Simulation summary

gaseous MnCpF, name: (cyclopentadienyl)fluoromanganese
functional: binary-encounter-Bethe (BEB) theory on G0W0 levels//ωB97X-D3(BJ)
remark: not checked against measurements
peak total electron-impact ionization cross section: 16.0 Å²
electron energy at the peak of the ionization cross section: 84 eV

the reaction Al(C2H5)* + H* → Al* + C2H6* on Al/Cu-terminated η2-CuAl(001) (axes b < c < a)
functional: harmonic transition-state theory on rev-vdW-DF2
remark: this method missed its lab check on barriers
log10 of the backward rate constant in s⁻¹ (300 °C, per site at unit coverages): 0.3

HfS2 (P-3m1) with Br replacing 2.08% of the S atoms, i.e. 6.2×10²⁰ Br atoms per cm³, ordered uncharged dopants in a bulk layered crystal, r2SCAN+rVV10-optimized lattice of the undoped material, spin-orbit effects ignored
functional: r²SCAN on r²SCAN+rVV10 geometries
remark: not checked against measurements
dopant scattering potential for electrons (rms matrix element times cell volume, between states 1.00 Å⁻¹ apart and 0.00 eV from the band edge): 30 eV Å³

gaseous ethylene glycol, C atom (bonded to 2 H, O and C; one of 2 alike), isolated molecule
functional: CCSD(T) with a fixed core hole on r²SCAN+rVV10 geometries
core-level C 1s binding-energy shift (relative to C bonded to 4 H in gaseous CH4): 1.43 eV

gaseous ScEt3, name: triethylscandium
functional: binary-encounter-Bethe (BEB) theory on Hartree-Fock orbitals with an ωB97M-V threshold
remark: not checked against measurements
total electron-impact ionization cross section at 8 eV: 0.0236 Å²
total electron-impact ionization cross section at 10 eV: 0.998 Å²
total electron-impact ionization cross section at 12 eV: 2.14 Å²
total electron-impact ionization cross section at 15 eV: 4.23 Å²
total electron-impact ionization cross section at 20 eV: 8.87 Å²
total electron-impact ionization cross section at 30 eV: 15.5 Å²

aluminum arsenide [F-43m, No. 216], brittle cleavage parallel to the (111) crystallographic plane, cleavage between adjacent Al and As planes spaced 2.46 Å apart
functional: r²SCAN+rVV10 on r²SCAN geometries
remark: not checked against measurements; may depend on the slab's thickness
relaxed work of separation (both faces together, in the 1×1 cell): 3.27 J/m²
rigid work of separation (both faces together, unrelaxed): 3.38 J/m²

hydroxylated α-cristobalite SiO2(101) (single silanols, 4.9 OH/nm²), reaction O-Pd(acac)* + N2H4 → O-Pd(NHNH2)* + Hacac (co-reactant's ligand exchange; following O-H* + Pd(acac)2 → O-Pd(acac)* + Hacac; the grafted Pd is bonded to one O and one OH of the surface), A_cell = 1.63 nm²
functional: rev-vdW-DF2//r²SCAN+rVV10
remark: r2SCAN+rVV10 missed its lab check on barriers; a barrierless path may exist
activation barrier (from the adsorbed state): 1.52 eV
transition-state energy (relative to the separated reactants): -0.26 eV
reverse barrier (from the adsorbed products): -0.01 eV

wurtzite-structure AlN containing 6.25 at.% magnesium and 2.08 at.% molybdenum relative to total cations, zero stress, single Al44Mg3MoN48 SQS, lowest-energy unconstrained switching path found, 48 f.u. reversed
functional: HSE06 on r²SCAN+rVV10 geometries
theoretical band gap (at the transition state): 2.33 eV

alpha-aluminium oxide [R-3c, No. 167], substitutional Re impurity at the Al site, charge +2, spin 1, about C1 symmetry, nucleus: Al with 6 O at 1.81 to 2.05 Å, 2.9 Å from the atom with the most spin
functional: HSE06
quadrupole coupling eQVzz/h of ²⁷Al: -3.66 MHz
field-gradient asymmetry η: 0.24
net spin on the atom (in its Voronoi cell): 0.004 electrons
net s spin on the atom (in its PAW sphere): 0.002 electrons
net p spin on the atom (in its PAW sphere): 0.001 electrons

an adlayer of Cp on Si-terminated Mo5Si3(110), 1.68 nm² cell
functional: optB88-vdW//rev-vdW-DF2
remark: not checked against measurements
mean formation energy per adsorbate (4.2 per nm², against CH4(g) and H2(g)): 5.41 eV
mean formation energy per adsorbate (4.8 per nm², against CH4(g) and H2(g)): 5.67 eV
mean formation energy per adsorbate (6.0 per nm², against CH4(g) and H2(g)): 6.02 eV

HZO [Pc, No. 7], substitutional S impurity at the O site, polar orthorhombic phase, Hf and Zr in alternate (001) planes, charge -1, spin 1/2, on the O site with 1 Hf and 2 Zr at a mean 2.11 Å, about C1 symmetry, nucleus: Zr with 7 O at 2.09 to 2.22 Å, 3.19 Å from the atom with the most spin
functional: HSE06
remark: not checked against measurements
quadrupole coupling eQVzz/h of ⁹¹Zr: 11.7 MHz
field-gradient asymmetry η: 0.63

bare Pt(111) substrate, ordered monolayer of the amine C18H39N (R-NH2 → RNH2*, R = octadecyl), 4.28 molecules/nm², 2 per cell
functional: rev-vdW-DF2
remark: this kind of calculation missed its lab check
monolayer thickness (from the uncoated surface's top atom to the molecules', not counting H): 19.6 Å

bare Rh(111) substrate, ordered monolayer of the phosphonic acid C12H27O3P (R-PO(OH)2 → RPO3* + H2, R = dodecyl), 4.02 molecules/nm², 1 per cell
functional: rev-vdW-DF2
remark: this kind of calculation missed its lab check; such tilts were far too large
tilt of the tails from the surface normal: 45 degrees

the aqueous cleavage of the Y-O bond of Y(OH)2(H2O)-OSi(OH)3 (a cluster model of a silicate of Y) by H3PO4, 3 further explicit waters, etchant at 1 mol/L, a path on which the metal first binds the new group
functional: ωB97M-V/C-PCM//B3LYP-D4
remark: this method missed its lab check; includes the metal's uptake of water; the metal may hold too few waters; forms with a further bridge, which can be much lower, were left out
Gibbs energy of the reactant complex relative to the separated reactants (25 °C): -131.4 kJ/mol
Gibbs energy of the first transition state relative to the separated reactants (Y-O forms, 25 °C): -123.8 kJ/mol
Gibbs energy of the first intermediate relative to the separated reactants (with the bond whole and a new group other than water on the metal, 25 °C): -171.1 kJ/mol
Gibbs energy of the second transition state relative to the separated reactants (Y-O forms, 25 °C): -143.0 kJ/mol
Gibbs energy of the second intermediate relative to the separated reactants (with the bond whole and a new group other than water on the metal, 25 °C): -178.2 kJ/mol

a parallel bilayer of GaS midway between AbbA BccB and AbbA CaaC stacking, at -4% biaxial strain, sites lettered from the bottom, anions in capitals
functional: optB86b-vdW
remark: not checked against measurements
energy relative to AbbA BccB stacking: 10.83 meV per unit cell
interlayer spacing between the facing atomic planes: 3.266 Å

clean (001)-oriented slab of monoclinic WO3, etch step SOCl2(g) → 2 Cl (each on 1 W) + SO (on 1 O) (SOCl2 breaking its S-Cl bond), 1.08 nm² slab cell
functional: r²SCAN+rVV10
zero-point correction to the activation barrier (from the adsorbed state): -0.01 eV
zero-point correction to the transition-state energy (relative to the separated reactants): 0.02 eV
zero-point correction to the adsorption energy before reaction: 0.03 eV
zero-point correction to the reaction energy (from the separated reactants to the product): 0.05 eV

transition state of the gas-phase silylation Cu(acac)2 + SiH2Cl2 → Cu(SiHCl2)(acac) + Hacac, doublet path; Hacac: acetylacetone (enol), acac: acetylacetonate
functional: ωB97X-D3(BJ)
Cu-O distance (breaking bond): 1.93 Å
Cu-O Mayer bond order (breaking bond): 0.63
H-Si distance (breaking bond): 1.77 Å
H-Si Mayer bond order (breaking bond): 0.40
Cu-Si distance (forming bond): 2.50 Å
Cu-Si Mayer bond order (forming bond): 0.53

aluminum nitride, vacancy–Mg defect pair (Va_Al–Mg_Al), spin magnetic moments of 3 and 2 μB in charge states -1 and -2, respectively
functional: r²SCAN
remark: the spin is unsure; the pair isn't bound at some charges; such values missed their lab check
relaxation energy (charge -1, from the geometry of charge -2): 0.52 eV
Huang Rhys factor (charge -1, from the geometry of charge -2): 7.5
effective phonon energy (charge -1, along the -1/-2 configuration coordinate): 55 meV
relaxation energy (charge -2, from the geometry of charge -1): 0.52 eV
Huang Rhys factor (charge -2, from the geometry of charge -1): 7.1
effective phonon energy (charge -2, along the -1/-2 configuration coordinate): 60 meV

bare monoclinic HfO2(001), surface Hf atom (bonded to 5 O and H, and to C of the adsorbate; 0.8 Å below the adsorbate-free surface's top heavy atom) beside intact adsorbed GaEt3, coverage 0.95 per nm²
functional: HSE06 ΔSCF on r²SCAN+rVV10 geometries
remark: its lab check passed, but had no case like this; the surface is metastable, as it has a lower form; less sure for a transition metal in a compound
core-level Hf 4f7/2 binding-energy shift (relative to the substrate's own line): 0.08 eV

adsorbate-free Al(111), Cl atom (in Cl4W; bonded to W, and to Al of the surface; one of 2 alike) of the adsorbed product of the step WCl5 → WCl4* + Cl*, at a coverage of 0.91/nm²
functional: PBEsol ΔSCF on r²SCAN+rVV10 geometries
remark: not checked against measurements; the product may have lower forms
core-level Cl 2p3/2 binding-energy shift (relative to Cl bonded to H in gaseous HCl, after adding the adsorbate-free surface's work function): -4.15 eV

otherwise H-passivated Si(001)-(2×1) surface, band of the symmetric Si-H stretch of SiH3 bonded to Si (one mode per cell) at the reacting site after the step Si2H6(g) → SiH3* + SiH3* (at the two atoms of one dimer (bare Si and bare Ge)), 2.4 nm² per periodic cell
functional: r²SCAN+rVV10
remark: not checked against measurements; the product may have lower forms
infrared intensity (per cell, field normal to the surface): 15 km/mol

bare bixbyite Y2O3(111), etch step *OH + *OH → *O + H2O(g) (H2O forming from OH and a neighbouring OH; once the site has reacted with 2 HCl), 1.94 nm² cell
functional: RPBE//r²SCAN+rVV10
remark: not checked against measurements; a better way to the gas may need less
desorption energy of the gaseous product: 0.82 eV

scandium trialuminide [Pm-3m, No. 221], random distribution of Pd on the Al sublattice, 2.9 defects per 100 lattice sites, i.e. 4% of the Al sublattice, static lattice, directionally averaged
functional: PBEsol + Kubo-Greenwood
residual resistivity: 29.9 μΩ cm
residual resistivity per defect concentration: 10 μΩ cm per % of sites

wurtzite-structure GaN containing 25 at.% beryllium and 25 at.% tin relative to total cations, zero stress, single Ga24Be12Sn12N48 SQS, lowest-energy unconstrained switching path found, 48 f.u. reversed
functional: r²SCAN+rVV10
remark: not checked against measurements
switching barrier: 91.6 meV per formula unit

tantalum mononitride [P-6m2, No. 187], bound I–vacancy pair, with the vacancy on the Ta site,
functional: r²SCAN
remark: not checked against measurements; the small cell strains the interstitial, raising its energy
log10 of the vacancies per host atom needed to trap half of the I (100 °C): -141.5
log10 of the vacancies per host atom needed to trap half of the I (400 °C): -78.5
log10 of the vacancies per host atom needed to trap half of the I (800 °C): -49.4

PdSi [Pnma], free-standing 1.12 nm thick (100) film, 16 atomic layers, both faces Si-terminated and cut 0.97 Å above the next Pd layer, 300 K, current along [010], by projection on atomic spheres
functional: r²SCAN
share of the ballistic conductance (layer 1 from the top, Si): 4.5 %
share of the ballistic conductance (layer 2 from the top, Pd): 11.9 %
share of the ballistic conductance (layer 3 from the top, Pd): 10.6 %
share of the ballistic conductance (layer 4 from the top, Si): 3.8 %
share of the ballistic conductance (layer 5 from the top, Si): 3.4 %
share of the ballistic conductance (layer 6 from the top, Pd): 6.0 %

the gas-phase ligand exchange SiF4 + SiH2I2 → SiF3I + SiH2FI
functional: CCSD(T)//ωB97X-D3(BJ)
remark: not checked against measurements
reaction enthalpy at 298 K: 31.8 kJ/mol

P substituting for Si at the coincidence interface of tetragonal WSi2(110) with Ta-terminated WC-type TaN(0001), substituting on the most compressed Si site, one solute atom per 0.71 nm², matched at 4:9 surface cells, rotated by 0.2°, TaN strained by 3.1% and 2.3%
functional: r²SCAN
remark: not checked against measurements; an idealized interface, with no sites tried inside the TaN
segregation energy from a substitutional site in bulk WSi2 (negative if bound): -0.10 eV

(100) surface of Si0.5Ge0.5 in the 2×1 reconstruction with one Cl at each end of every dimer, etch step H(g) → H (on the site's neighbour Ge), with the surface's Si-Ge parted (the first reaction of H• near the Si-Ge back bond of (*Ge)2SiCl2; once the site has reacted with 1 Cl2), near the site: one Ge that starts bonded to Si at 2.37, Si at 2.39, Si at 2.42 and Ge at 2.47 Å, 1.22 nm² cell
functional: r²SCAN+rVV10
remark: not checked against measurements; includes the strain of a crowded layer; one random arrangement of the alloy
adsorption energy before reaction (negative if bound): -0.08 eV
reaction energy (from the separated reactants to the product): -1.11 eV

polar Pca2_1 HfO2(111) slab between the (0001) faces of two ruthenium electrodes shorted together, 6 cation planes thick, hcp Ru strained to fit the film, abrupt single-domain model, polarization counted from cubic fluorite, with 1/2 H added for each outermost cation at its top interface, polarized toward the top interface
functional: LDA on r²SCAN+rVV10 geometries
remark: the same calculation in HSE06 missed its lab check
electron barrier (interface that the polarization points away from): 1.74 eV
electron barrier (interface that the polarization points toward): 1.83 eV
hole barrier (interface that the polarization points away from): 2.56 eV
hole barrier (interface that the polarization points toward): 2.47 eV

bare monoclinic ZrO2(-111), surface Zr atom (bonded to 6 O, and to O of the adsorbate; 1.3 Å below the adsorbate-free surface's top heavy atom; one of 3 alike) beside intact adsorbed Si(OEt)4, coverage 0.75 per nm²
functional: PBEsol ΔSCF on r²SCAN+rVV10 geometries
remark: its lab check passed, but had no case like this; its calibration, in a metal, may not carry over; less sure for a transition metal in a compound
core-level Zr 3d5/2 binding energy (from the vacuum level of the adsorbate-free surface, calibrated to one measured line): 186.56 eV

reaction Ir(EtCp)(chd)* → Ir(cyclo[CH2CHCHCHCHCH])(EtCp)* + H* on Ir(211) precovered with 7.7 CO per nm², 1.82 nm² cell, chd: 1,3-cyclohexadiene
functional: r²SCAN+rVV10//rev-vdW-DF2
remark: the same calculation in rev-vdW-DF2 missed its lab check on clean surfaces' barriers; an adsorbate's ring lies on the surface, and has nearly left its metal
activation barrier from the adsorbed reactant: 0.42 eV